| Crystal | Space group | Case | Functional | Remark | Result | lab value |
|---|---|---|---|---|---|---|
| OH adsorbed on bare TiN(111), ending in Ti | - | coverage 1.08 per nm², reacted: split into O (on Ti) and H (on Ti), 1 O-H bond opened | r²SCAN+rVV10 | this method missed its lab check; the slab's magnetism is unchecked; the slab's magnetism is probably much exaggerated; other products may be lower | reactive adsorption energy from the gas (negative if exothermic) -7.54 eV | - |
| gas-phase EI fragmentation pathway TaCl$_4$(OAc) + e⁻ → TaCl$_3$(OAc) + Cl⁺ + 2e⁻ | - | - | ωB97M-V//ωB97X-D3(BJ) | not checked against measurements | thermochemical threshold energy at 0 K 16.76 eV | - |
| gaseous HfCl(NH2) | - | name: amidochlorohafnium | ωB97M-V//ωB97X-D3(BJ) | the spin-orbit correction may lower a closed shell slightly too much | ground-state spin multiplicity 1 | - |
| amorphous In-Ga-Zn oxide (In:Ga:Zn = 1:3:2) | - | Zn atom (neighbours O at 1.90, 2.09, 2.11 and 2.43 Å; H at 1.67 Å; nearest metal In at 2.94 Å; 1.67 Å from the defect) at an O vacancy holding one H (charge -1; as H on metal; the missing O was bonded to 1 In and 2 Ga; nearest metals Ga at 1.5 Å, Ga at 1.7 Å, In at 2.7 Å, Zn at 3.1 Å and In at 3.5 Å) | LAK on r²SCAN geometries | such values missed their lab check; a learned potential made the glass; metals trap two of the electrons, and in HSE06 such forms are almost never as stable as charge +1 | quadrupole coupling C_Q of ⁶⁷Zn -33.4 MHz; field-gradient asymmetry η 0.38 | - |
| W_Al substitutional defect at the (112) symmetric [1$\bar{1}$0]-tilt grain boundary in θ-CuAl$_2$ | - | one solute atom per 0.83 nm² | r2SCAN | not checked against measurements | segregation energy from a substitutional site in bulk CuAl2 (negative if bound) (most stable site) -0.65 eV | - |
| Al$_2$O$_3$/Ge(001) interface | - | Al atom (bonded to 5 O at 1.77 to 2.10 Å; 2.0 Å into the amorphous Al2O3 from the interface) in a stack | PBEsol ΔSCF on HSE06 geometries | atoms' shifts narrowly missed their lab check; one small model of the interface; the frozen core made Al's shifts 12% off in test molecules | core-level Al 2p binding-energy shift (relative to the mean line inside the amorphous Al2O3) -0.04 eV; initial-state part of the Al 2p shift (relative to the mean line inside the amorphous Al2O3) 0.20 eV; final-state (screening) part of the Al 2p shift (relative to the mean line inside the amorphous Al2O3) -0.24 eV | - |
| CHC* adlayer on HfSi(210) (Si termination, b < c < a) | - | 1.07 nm² cell | RPBE//rev-vdW-DF2 | not checked against measurements | mean formation energy per adsorbate (0.9 per nm², against CH4(g) and H2(g)) 3.58 eV; mean formation energy per adsorbate (1.9 per nm², against CH4(g) and H2(g)) 3.59 eV; mean formation energy per adsorbate (2.8 per nm², against CH4(g) and H2(g)) 3.58 eV; mean formation energy per adsorbate (3.7 per nm², against CH4(g) and H2(g)) 3.61 eV; mean formation energy per adsorbate (4.7 per nm², against CH4(g) and H2(g)) 3.79 eV; mean formation energy per adsorbate (5.6 per nm², against CH4(g) and H2(g)) 3.86 eV | - |
| CaF2 | Fm-3m | interstitial Ta | HSE06 | a lower state may be missing; this method missed its lab check on levels | zero phonon line (electron capture at charge +4) 5.59 eV; relaxation energy (electron capture at charge +4) 2.46 eV; mean phonon energy (electron capture at charge +4) 46 meV; lower bound on the Huang Rhys factor (electron capture at charge +4) 53.3; classical barrier to nonradiative capture (electron capture at charge +4) 0.99 eV; emission peak if radiative (electron capture at charge +4) 3.13 eV | - |
| NaCl-type ZnO with 8.33% Li and 8.33% In substitution on the cation sublattice | - | stress-free, one quasi-random Zn40Li4In4O48 cell | r²SCAN+rVV10 | this method missed its lab check | energy relative to the wurtzite phase 62.8 meV per formula unit | - |
| monoclinic HfO2 | P21/c | Mo on Hf's site, charge -1, spin 3/2, about C1 symmetry, nucleus: Mo with 6 O at 2.02 to 2.24 Å, part of the defect and with the most spin | r²SCAN on HSE06 geometries | transition-metal guests' couplings missed their lab check; the orbital term is left out, and may be large | isotropic ⁹⁵Mo hyperfine coupling a 88.7 MHz; axial ⁹⁵Mo hyperfine coupling b (A∥ = a + 2b) -1.85 MHz | - |
| a-In–Ga–Zn–O with cation ratio In:Ga:Zn = 2:2:1 | - | Ga atom (bonded to 4 O at 1.81 to 1.89 Å), defect-free, quenched sample 4 | LAK on r²SCAN geometries | such values missed their lab check; a learned potential made the glass | quadrupole coupling C_Q of ⁷¹Ga 18.6 MHz | - |
| adsorbed MoCl$_4$ on Si-terminated Mo$_3$Si(110) | - | - | rev-vdW-DF2 | - | zero-point energy change on adsorption 0.03 eV; net Bader charge on the adsorbate -1.38 e; work function change on adsorption (one adsorbate per 1.35 nm²) 0.32 eV; highest harmonic wavenumber of the adsorbate 288 cm-1 | - |
| a-InGaZnO$_4$ cooled at a rate of 3 × 10¹² K/s | - | In atom (bonded to 6 O; 3.93 Å from the defect) at an O vacancy holding one H (charge +1; as H on metal; the missing O was bonded to 1 Ga and 2 Zn; nearest metals Ga at 1.5 Å, Zn at 2.0 Å, Zn at 2.6 Å, Ga at 2.9 Å and Ga at 2.9 Å) | HSE06 on r²SCAN geometries | such values missed their lab check, which had only other elements; a learned potential made the glass; includes a lasting rearrangement of the glass | quadrupole coupling C_Q of ¹¹⁵In 203 MHz | - |
| OH- and NH-terminated β-Si$_3$N$_4$(0001) (6.0 OH/nm², 6.0 NH/nm²) | - | MoO2Cl2 adsorbed on a full inhibitor layer of bis(dimethylamino)dimethylsilane (bound by SiMe2(NMe2)2 + H* → SiC4H12N* + C2H7N; 2.0 per nm²), 1.50 nm² cell, gas at 10 Pa | transition-state theory on r²SCAN+rVV10 | not checked against measurements; the slab has a lower form; with estimated vibrations | log10 of the equilibrium fractional coverage by the intact molecule, ignoring reactions (400 °C) -9.5 | - |
| amorphous indium zinc oxide with an atomic In:Zn ratio of 2:1 | - | O atom (bonded to 1 In and 3 Zn; 2.94 Å from the defect) at an O vacancy holding two H (charge +2; as one H on metal and a hydroxyl; the missing O was bonded to 2 In and 2 Zn; nearest metals In at 2.0 Å, Zn at 2.1 Å, In at 2.7 Å, Zn at 3.3 Å and Zn at 3.4 Å) | HSE06 on r²SCAN geometries | such values missed their lab check; a learned potential made the glass | quadrupole coupling C_Q of ¹⁷O -0.68 MHz | - |
| single Rh adatom at an A-type step on Rh(111) with 50% Mn in the edge row, at every other site | - | - | PBEsol | the same calculation in r2SCAN+rVV10 missed its lab check on metal adatoms; the adatom is metastable, as it's lower once it enters or rearranges the surface; the added element's arrangement is assumed | adsorption energy at the step's foot, from the free atom (negative if bound) -6.273 eV | - |
| gaseous Ir(allyl)(CO) | - | name: (allyl)(carbonyl)iridium | ωB97M-V//ωB97X-D3(BJ) | not checked against measurements | vertical ionization energy 7.49 eV; adiabatic ionization energy 7.28 eV; vertical electron affinity 0.94 eV; adiabatic electron affinity 1.15 eV; anion vertical detachment energy 1.30 eV | - |
| Si(100)-(2×1):H (one H on each dimer atom) with 5.1 H per nm² replaced by Cl | - | removal of one surface atom as SiCl2(g), 1.18 nm² cell | r²SCAN+rVV10 | not checked against measurements; an upper bound | removal energy (at the easiest site found, with any ligands taken from the surface) 5.64 eV | - |
| Σ17 (410) boundary between NaCl-type MgO grains tilted symmetrically about [001] | - | - | HSE06 | not checked against measurements | grain boundary energy 1.618 J/m² | - |
| Ni$_3$Si | Pm$\bar{3}$m, cubic | boron trapped by the silicon vacancy, B next to 12 Ni | r²SCAN+rVV10 on rescaled r²SCAN geometries | not checked against measurements | binding energy of interstitial B to the vacancy (positive if they attract, without zero-point energy) 2.36 eV; binding energy of interstitial B to the vacancy (positive if they attract, with zero-point energy from r2SCAN) 2.47 eV | - |
| bcc Mo(110)/O/bcc Mo(110) junction with 14.2 O atoms per nm² | - | listed from the bottom up, close-packed rows parallel | r2SCAN | this method missed its lab check; an idealized interface | work of separation (at the weakest cut) 1.75 J/m² | - |
| wurtzite AlN with Be on 4.17% of the cation sites and Ge on 4.17% of the cation sites | - | stress-free, one quasi-random Al44Be2Ge2N48 cell | PBEsol | - | longitudinal sound speed along c at open circuit 10.63 km/s | - |
| low quartz (SiO$_2$) | - | S-F pair (S$_{\mathrm{O}}$–F$_{\mathrm{i}}$), charge -1, atom: F with 1 Si at 1.68 Å, part of the defect | r²SCAN ΔSCF | such values missed their lab check, which had only other elements | core-level F 1s binding-energy shift (relative to F on O's site at charge +1) -6.64 eV; initial-state part of the F 1s shift (relative to F on O's site at charge +1) -6.60 eV; final-state (screening) part of the F 1s shift (relative to F on O's site at charge +1) -0.04 eV | - |
| NiSi$_2$ | Fm$\bar{3}$m, cubic | off-center Cl on the Ni site | LAK + defect scattering theory | not checked against measurements; the real crystal may never be dilute in its defects | residual resistivity in the dilute limit 44.6 μΩ cm per at.% | - |
| Ru (0001), bare | - | dichlorobis(cyclopentadienyl)hafnium adsorbed on a full inhibitor layer of aniline (bound by aniline → C6H6N* + ½ H2; 1.9 per nm²), less one molecule per cell,, 1.57 nm² cell | transition-state theory on optB88-vdW//r²SCAN+rVV10 | not checked against measurements; with estimated vibrations | Arrhenius activation energy of molecular desorption (250 °C) 1.44 eV; log10 of the rate constant of molecular desorption in s⁻¹ (150 °C) 2.0; log10 of the rate constant of molecular desorption in s⁻¹ (250 °C) 5.3; log10 of the rate constant of molecular desorption in s⁻¹ (350 °C) 7.5 | - |
| RuAl | Pm$\bar{3}$m, cubic | Ru self-interstitial (Ru$_{\mathrm{i}}$) | RPBE + transition-state theory with r²SCAN vibrations | the same calculation in r2SCAN missed its lab check on diffusion in compounds; the barrier is too low for transition-state theory; uses lower magnetic states in which it wasn't relaxed | log10 of the defect's own diffusion coefficient in cm²/s at 300 °C -3.6 | - |
| Cu (4 6 5) surface | Fm$\bar{3}$m, cubic | unreconstructed, vicinal to (111) | r²SCAN+rVV10 on rescaled PBEsol geometries | not checked against measurements | work function 4.71 eV | Cu (Fm-3m): work function = 4.59 eV |
| 4H-SiC | - | C-H pair (C$_{\mathrm{i}}$–H$_{\mathrm{i}}$), 4H polytype, charge +1, Cs symmetry, local vibrational mode: the highest of 6, mainly a stretch of C-H | r2SCAN | - | harmonic wavenumber 2952 cm-1; harmonic wavenumber (D in place of the defect's H) 2162 cm-1; harmonic wavenumber (¹³C in place of ¹²C at the defect's C) 2945 cm-1 | - |
| gaseous GeF4 | - | name: germanium tetrafluoride | B2GP-PLYP-D3(BJ)//ωB97X-D3(BJ) | - | vertical ionization energy 15.72 eV | - |
| gaseous MoO2Cl | - | name: chlorodioxomolybdenum | ωB97X-D3(BJ) | - | Hirshfeld charge on the Mo atom 0.86 e; Hirshfeld charge on each O atom -0.34 e; Hirshfeld charge on the Cl atom -0.19 e; Hirshfeld spin population on the Mo atom 0.93; Hirshfeld spin population on each O atom 0.03; Hirshfeld spin population on the Cl atom 0.01 | - |
| free pair of neutral silicon and tin atoms | - | lowest electronic state found, head-on collision, by centre-of-mass energy | scalar-relativistic LDA | not checked against measurements | distance of closest approach (at 1000 eV) 0.547 Å; distance of closest approach (at 3000 eV) 0.3707 Å | - |
| second TS in the Si-O bond-breaking reaction of the SiO$_2$ model cluster Si(OSiH$_3$)$_2$F-OSiH$_3$ with OH⁻(aq) | - | 3 further explicit waters, etchant at 1 mol/L, associative path; at this point: Si-O breaks | B3LYP-D4/C-PCM | - | Si-O distance (bond to the leaving group) 2.433 Å; magnitude of the imaginary frequency 140 cm-1 | - |